Computed values

Within PBEsol, polar orthorhombic (Pca21) HfO2 with 12.5% Ce on the cation sites, the dopants filling adjacent cation planes in turn, normal to the b axis (zero stress, Hf28Ce4O64 supercell, homogeneous polarization switching via the tetragonal phase) (remark: not checked against measurements) is found to have a polarization switching barrier of 50.2 meV per formula unit, a total energy change on polarization reversal with the dopant configuration frozen of -0.2 meV per formula unit and a spontaneous polarization P_s (half the switched charge along c) of 47.8 μC/cm2.
polar orthorhombic (Pca21) Hf0.5Zr0.5O2 with Al on 3.12% of the cation sites, Y on 3.12% of the cation sites and compensating vacancies on 1.56% of the O sites (stress-free, one quasi-random Hf15Zr15AlYO63 cell, lowest unconstrained path found for polarization reversal in 32 formula units) was studied in r2SCAN+rVV10 (remark: not checked against measurements), where its polarization switching barrier equals 25.8 meV per formula unit.
Gd,Ge-codoped polar orthorhombic (Pca2_1) Hf0.5Zr0.5O2 with Gd on 6.25% and Ge on 3.12% of the cation sites and compensating vacancies on 1.56% of the O sites (zero stress, one Zr15Hf14Gd2GeO63 SQS supercell, best unconstrained minimum-energy path found for switching 32 f.u.) was studied in HSE06 on r2SCAN+rVV10 geometries (remark: not checked against measurements), where its polarization switching barrier equals 27.8 meV per formula unit.
Within LDA, wurtzite GaN with Zn on 12.5% of the cation sites and Mo on 4.17% of the cation sites (stress-free, one quasi-random Ga40Zn6Mo2N48 cell, lowest unconstrained path found for polarization reversal in 48 formula units) (remark: not checked against measurements) is found to have a polarization switching barrier of 101.9 meV per formula unit.
Within r2SCAN+rVV10, polar orthorhombic (Pca21) ZrO2 with Yb on 6.25% of the cation sites and compensating vacancies on 1.56% of the O sites (stress-free, one quasi-random Zr30Yb2O63 cell, uniform polarization reversal with oxygen crossing the cation planes, through Pbcm) (remark: not checked against measurements) is found to have a polarization switching barrier of 134.9 meV per formula unit, a total energy change on polarization reversal with the dopant configuration frozen of 2.0 meV per formula unit and a spontaneous polarization P_s (half the switched charge along c) of 66.5 μC/cm2.
cobalt-doped Hf0.5Zr0.5O2 in the polar Pca2_1 phase, Co on 3.12% of cation sites with compensating V_O on 1.56% of O sites (stress-free boundary conditions, one quasirandom Zr16Hf15CoO63 simulation cell, whole-cell polarization switching that swaps polar and spacer layers) was studied in LDA (remark: not checked against measurements), where its polarization switching barrier equals 53.4 meV per formula unit, its total energy change on polarization reversal with the dopant configuration frozen equals 20.9 meV per formula unit and its spontaneous polarization P_s (half the switched charge along c) equals 53.5 μC/cm2.
polar orthorhombic (Pca21) ZrO2 with Sb on 12.5% of the cation sites and compensating vacancies on 3.12% of the O sites (stress-free, one quasi-random Zr28Sb4O62 cell, uniform polarization reversal with the polar and spacer layers swapping roles) was studied in HSE06 on r2SCAN+rVV10 geometries (remark: not checked against measurements), where its polarization switching barrier equals 39.0 meV per formula unit.
Ga,Sc-codoped polar orthorhombic (Pca2_1) ZrO2 with Ga on 6.25% and Sc on 6.25% of the cation sites and compensating vacancies on 3.12% of the O sites (zero stress, one Zr28Ga2Sc2O62 SQS supercell, best unconstrained minimum-energy path found for switching 32 f.u.) was studied in LDA (remark: not checked against measurements; the polar phase is strongly distorted), where its polarization switching barrier equals 42.4 meV per formula unit.
Within HSE06 on r2SCAN+rVV10 geometries, polar orthorhombic (Pca21) ZrO2 with Y on 3.12% of the cation sites and Nb on 3.12% of the cation sites (stress-free, one quasi-random Zr30YNbO64 cell, uniform polarization reversal with oxygen crossing the cation planes, through Pbcm) (remark: not checked against measurements) is found to have a polarization switching barrier of 161.7 meV per formula unit.
Within HSE06 on r2SCAN+rVV10 geometries, polar orthorhombic (Pca21) HfO2 with Al on 12.5% of the cation sites and compensating vacancies on 3.12% of the O sites, with the dopants clustered on neighbouring sites (stress-free, Hf28Al4O62 cell, lowest unconstrained path found for polarization reversal in 32 formula units) (remark: not checked against measurements) is found to have a polarization switching barrier of 39.6 meV per formula unit.
gadolinium-doped HfO2 in the polar Pca2_1 phase, Gd on 12.5% of cation sites with compensating V_O on 3.12% of O sites (fully relaxed, one Hf28Gd4O62 SQS, uniform shift-across (SA) switching path through Pbcm, O passing through the cation planes) was studied in r2SCAN+rVV10 (remark: not checked against measurements), where its polarization switching barrier equals 178.4 meV per formula unit, its total energy change on polarization reversal with the dopant configuration frozen equals 26.2 meV per formula unit and its spontaneous polarization P_s (half the switched charge along c) equals 69.3 μC/cm2.
Within r2SCAN+rVV10, gadolinium-doped wurtzite AlN (16.7% of cation sites) ((0001) film, biaxial strain ε = -3%, one Al40Gd8N48 quasirandom cell, lowest-lying unconstrained +P to −P path found, 48 f.u.) (remark: not checked against measurements) is found to have a polarization switching barrier of 64.1 meV per formula unit.